Calculated properties

4H-SiC, vacancy–S complex (VC–SC), 4H polytype, charge +2, Cs symmetry, atom: the defect's S, with 4 Si as neighbours | PBEsol at r2SCAN's lattice | ω<sub>E</sub> (stiffest axis, all other atoms clamped) 391 1/cm